Calculated properties

| Formula | Space group | System | Functional | Remark | Result |
|---|---|---|---|---|---|
| gaseous GeMe3(SiH3) | - | name: trimethyl(silyl)germane | ωB97X-D3(BJ) | - | germanium–carbon distance (centre to ligand) 1.957 Å; interatomic distance d(Ge-Si) 2.371 Å; carbon–germanium–carbon angle 109 degrees; bond angle ∠(C–Ge–Si) 110 degrees |
| clean Ru(0001) | - | tetrakis(dimethylamido)hafnium adsorbed on a full inhibitor layer of 2,2,6,6-tetramethyl-3,5-heptanedione (enol) (bound by Hthd → C11H19O2* + ½ H2; 1.9 per nm²), cell footprint 1.57 nm², gas pressure set to 10 Pa | transition-state theory on optB88-vdW//r2SCAN+rVV10 | not checked against measurements; with estimated vibrations | lg θ_eq for molecular adsorption at 250 °C, with no reactions considered -7.7 |
| freestanding Hf₀.₅Zr₀.₅O₂ membrane with (110) faces and 6 cation layers, derived from the tetragonal P42/nmc polymorph | - | layered order with alternate Hf and Zr planes, 3.6 × 3.6 × 5.2 Å reference cell for indices, -3% biaxial lattice strain, no surface passivation | one-shot HSE06 on r2SCAN+rVV10 orbitals and geometries | not checked against measurements; it may have no barrier to the lower form; only metastable; the k-mesh can miss a band edge | EA (bulk band edge, mean of both faces) 3.26 eV |
| CHC(a) → CH(a) + C(a) on a tetragonal WSi₂(112) slab terminated by Si | - | - | harmonic transition-state theory on rev-vdW-DF2 | this method missed its lab check on barriers; a much lower path may exist | log10 k_fwd (s⁻¹) at 200 °C -7.7; log10 k_fwd (s⁻¹) at 300 °C -4.0; log10 k_fwd (s⁻¹) at 400 °C -1.4 |
| gas-phase ligand exchange Cu(iPr-amd) + SiH3N(CH3)2 → Cu(N(CH3)2) + SiH3N(C(CH3)(NCH(CH3)2))(CH(CH3)2) | - | iPr-amd: N,N'-diisopropylacetamidinate | r2SCAN-D4//ωB97X-D3(BJ) | not checked against measurements | ΔH_r(T = 298 K) 74.6 kJ/mol |
| N on O's site in amorphous In-Ga-Zn oxide (In:Ga:Zn = 2:1:2) | - | at an O site originally bonded to Ga at 1.80 Å, Zn at 1.96 Å, In at 2.10 Å, Fermi level at the conduction band minimum, against ½N2 and ½O2 | r2SCAN | a learned potential made the glass; not checked against measurements, and a related check on crystals missed; a single hole may be bound too weakly; one site in one model | defect formation energy, q = 0 4.62 eV |
| Ag | Fm-3m | free-standing 3.08 nm thick (100) film, 15 atomic layers | r2SCAN | not checked against measurements | E − E_bulk per atom at 0 K 0.070 eV/atom; excess energy per unit nominal surface area at 0 K 1.00 J m-2 |
| a-SiO₂ with 4.1 surface OH sites per nm² | - | band of the Si-O stretch of OH bonded to Si (mixed with the motion of the slab's own bonds; the higher in wavenumber of 2 such; one mode per cell) at the reacting site before the step O-H* + SiHCl3 → O-SiHCl2* + HCl, 1.5 nm² per periodic cell | rev-vdW-DF2 | not checked against measurements; one small patch, and a learned potential made the glass | IR intensity per cell with the field normal to the surface 48 km/mol |
| TiP-type HfP | - | r2SCAN-optimized geometry | r2SCAN + Boltzmann transport with a constant mean free path | this method missed its lab check | ordinary R_H at 295 K (H ∥ a, low-field limit, negative if electron-like) -12.7 ×10⁻¹⁰ m³/C; 295 K low-field ordinary Hall coefficient (B along c, electrons negative, holes positive) -5.23 ×10⁻¹⁰ m³/C; ordinary ⟨R_H⟩ (295 K, B → 0, orientation average) -10.2 ×10⁻¹⁰ m³/C |
| amorphous InGaZnO4 of low density (4.75 g/cm³) | - | O atom (bonded to 2 In and 1 Ga at 1.84 to 2.10 Å), defect-free, quenched sample 8 | HSE06 on r2SCAN geometries | such values missed their lab check; a learned potential made the glass | ¹⁷O quadrupole coupling C_Q (eQV_zz/h) 4.20 MHz |
| beta-Si₃N₄ | - | complex of B incorporated on the Si sublattice and Ti incorporated on the Si sublattice, charge -1, Cs symmetry, atom: the defect's B, with 4 N as neighbours | r2SCAN | - | on-site force constant along the stiffest axis (all other atoms fixed) 21.7 eV/Å²; second-largest eigenvalue of the single-atom Hessian (all other atoms frozen) 21.5 eV/Å²; self-force constant along the softest principal axis with the rest of the lattice frozen 15.2 eV/Å² |
| rupture of the Si–N linkage of Si(NH₂)₂(OH)-NHSiH₃, a molecular model of silicon nitride, by HF together with acetic acid in aqueous medium | - | associative reaction path, 1 M etchant as a preformed complex, 3 added explicit waters | r2SCAN-D4/SMD//B3LYP-D4 | this method missed its lab check; in ωB97M-V/SMD it lies below a neighboring minimum, so is no barrier from that side | G(TS2) − G(separated reactants) for H transfer at 25 °C -58.7 kJ/mol |